[r²SCAN+rVV10] single Ga atom on freestanding 1H-WSe2 monolayer with one Se vacancy in the top Se layer, where the adatom comes to rest after approaching the upper face: QB(Ga) = 0.19 e, Hirshfeld moment on Ga = 0.85 μB, spin moment of the whole cell (N↑ − N↓) = 3 μB, shortest Ga-W distance = 2.72 angstrom
[DFT-r2SCAN] GaAs, interstitial N (N_i), charge -1, atom: Ga with 1 N at 1.91 Å and 4 As at 2.42 to 2.69 Å, 1.9 Å from the defect: ground-state q_Bader(Ga) = 0.94 e, Bader charge difference Δq of Ga (defective minus pristine crystal) = 0.27 e